First-principles data

r2SCAN with a full core hole predicts that an O atom (neighbours Ga at 1.83 Å (which has 4 O), Zn at 2.04 Å (4 O), Zn at 2.08 Å (4 O), Zn at 2.23 Å (5 O); 3.88 Å from the defect) at an O vacancy (charge +2; the missing O was bonded to 4 Zn; nearest metals Zn at 1.6 Å, Zn at 1.9 Å, Zn at 2.2 Å, Zn at 2.5 Å and Zn at 3.1 Å) in amorphous GaZnO_x (Ga/Zn = 1/5) (remark: such values missed their lab check; a learned potential made the glass; includes a lasting rearrangement of the glass) has a change in oxygen K-edge X-ray absorption onset energy from that of the same atom without the defect of -0.56 eV and an O K-edge absorption centroid shift relative to the same atom without the defect of -0.10 eV. r2SCAN with a full core hole gives an O atom (neighbours Ga at 1.96 Å (which has 5 O), In at 2.11 Å (6 O), In at 2.19 Å (6 O), In at 2.27 Å (5 O); 2.09 Å from the defect) at an O vacancy (charge 0; the missing O was bonded to 2 In and 2 Ga; nearest metals Ga at 1.3 Å, In at 1.9 Å, In at 2.2 Å, Ga at 2.6 Å and Ga at 3.6 Å) in amorphous In-Ga oxide (In:Ga = 1:1) (remark: such values missed their lab check; a learned potential made the glass) a change in oxygen K-edge X-ray absorption onset energy from that of the same atom without the defect of -0.28 eV and an O K-edge absorption centroid shift relative to the same atom without the defect of -0.06 eV. r2SCAN with a full core hole predicts that the O atom (of those within 4 Å) whose 1s level changes most at an O vacancy (charge 0) in amorphous GaZnO_x (Ga/Zn = 2/1) (remark: such values missed their lab check; a learned potential made the glass; some sites include a lasting rearrangement of the glass) has a mean change in the oxygen K-edge X-ray absorption onset energy of the same atom on introducing the defect (11 sites coordinated to 2 Ga and 1 Zn) of -0.31 eV, a ΔE_onset(O K-edge), defect minus pristine at the same atom, mean of 13 sites bonded to 3 Ga of -0.47 eV, a mean change in the oxygen K-edge X-ray absorption onset energy of the same atom on introducing the defect (3 sites coordinated to 1 Ga and 3 Zn) of -0.14 eV, a first-moment (centroid) shift ΔE of the O K-edge absorption versus the same atom in the defect-free host, mean for 32 sites of 0.03 eV, an O K-edge absorption centroid shift relative to the same atom without the defect, minimum over 32 sites of -0.36 eV and a shift of the intensity-weighted mean energy of the oxygen K-edge absorption from the same atom's defect-free value, maximum over 32 sites of 0.37 eV. LAK with a full core hole on r2SCAN geometries predicts that an O atom (neighbours Ga at 1.87 Å (which has 4 O), Zn at 1.97 Å (4 O), Zn at 2.03 Å (4 O), Zn at 2.43 Å (5 O); 2.29 Å from the defect) at an O vacancy (charge +2; the missing O was bonded to 1 Ga and 2 Zn; nearest metals Zn at 2.0 Å, Ga at 2.0 Å, Zn at 2.2 Å, Ga at 3.2 Å and Zn at 3.2 Å) in amorphous GaZnO_x (Ga/Zn = 1/2) (remark: such values missed their lab check; a learned potential made the glass; includes a lasting rearrangement of the glass) has a change in oxygen K-edge X-ray absorption onset energy from that of the same atom without the defect of 0.13 eV and an O K-edge absorption centroid shift relative to the same atom without the defect of -0.76 eV. r2SCAN with half a core hole gives an O atom (neighbours Ga at 1.85 Å (which has 4 O), Zn at 2.07 Å (5 O), In at 2.12 Å (4 O); 3.01 Å from the defect) at an O vacancy (charge 0; the missing O was bonded to 3 In and 1 Ga; nearest metals Ga at 1.7 Å, In at 1.9 Å, In at 2.4 Å, In at 2.9 Å and In at 3.5 Å) in amorphous In-Ga-Zn-O (In:Ga:Zn = 10:1:1) (remark: such values missed their lab check; a learned potential made the glass) a change in oxygen K-edge X-ray absorption onset energy from that of the same atom without the defect of -0.55 eV and an O K-edge absorption centroid shift relative to the same atom without the defect of -0.02 eV. r2SCAN with a full core hole gives an O atom (neighbours Zn at 1.94 Å (which has 4 O), Zn at 2.05 Å (4 O), In at 2.07 Å (5 O), Zn at 2.13 Å (4 O); 1.94 Å from the defect) at an O vacancy (charge +2; the missing O was bonded to 1 In, 1 Ga and 1 Zn; nearest metals Zn at 1.9 Å, In at 2.2 Å, Zn at 2.5 Å, Ga at 3.1 Å and Zn at 3.4 Å) in melt-quenched amorphous InGaZnO4 (quench rate 270 K/ps) (remark: such values missed their lab check; a learned potential made the glass; includes a lasting rearrangement of the glass) a change in oxygen K-edge X-ray absorption onset energy from that of the same atom without the defect of 0.33 eV and an O K-edge absorption centroid shift relative to the same atom without the defect of 0.60 eV. r2SCAN with a full core hole gives an O atom (neighbours Zn at 2.01 Å (which has 4 O), Zn at 2.04 Å (5 O), In at 2.12 Å (5 O), In at 2.15 Å (5 O); 2.12 Å from the defect) at an O vacancy (charge +2; the missing O was bonded to 1 In, 1 Ga and 2 Zn; nearest metals Zn at 1.8 Å, In at 2.1 Å, Zn at 2.5 Å, Ga at 2.7 Å and Zn at 3.1 Å) in amorphous In-Ga-Zn-O (In:Ga:Zn = 2:1:3) (remark: such values missed their lab check; a learned potential made the glass; includes a lasting rearrangement of the glass) a change in oxygen K-edge X-ray absorption onset energy from that of the same atom without the defect of 0.15 eV and an O K-edge absorption centroid shift relative to the same atom without the defect of 0.62 eV. r2SCAN with a full core hole gives an O atom (of a hydroxyl; neighbours Zn at 2.04 Å (which has 4 O), Zn at 2.05 Å (4 O), In at 2.21 Å (6 O); H at 1.005 Å; 1.01 Å from the defect) at interstitial H (charge +1; as a hydroxyl; nearest metals Zn at 2.3 Å, Zn at 2.4 Å, In at 2.7 Å, Zn at 2.9 Å and Zn at 3.2 Å) in amorphous InZnO_x (In/Zn = 1/3) (remark: such values missed their lab check; a learned potential made the glass; includes a lasting rearrangement of the glass) a change in oxygen K-edge X-ray absorption onset energy from that of the same atom without the defect of 1.61 eV and an O K-edge absorption centroid shift relative to the same atom without the defect of 1.27 eV. r2SCAN with half a core hole predicts that an O atom (neighbours Zn at 2.02 Å (which has 5 O), Zn at 2.13 Å (5 O), In at 2.17 Å (5 O), In at 2.19 Å (5 O); 2.45 Å from the defect) at an O vacancy (charge 0; the missing O was bonded to 2 In and 3 Zn; nearest metals Zn at 2.0 Å, In at 2.0 Å, Zn at 2.1 Å, In at 2.2 Å and Zn at 2.5 Å) in amorphous InZnO_x (In/Zn = 1/2) (remark: such values missed their lab check; a learned potential made the glass; it may ionize in a larger cell) has a change in oxygen K-edge X-ray absorption onset energy from that of the same atom without the defect of -0.41 eV and an O K-edge absorption centroid shift relative to the same atom without the defect of -0.14 eV.